Computed values

Li2Mg3As2Se (P4/mmm); LDA (remark: doubtful: it includes the strain energy of another functional's geometry); formation energy -0.73 eV/atom
ZrSi3C4 (R3m); RPBE; mean atomic volume 12.1 Å³/atom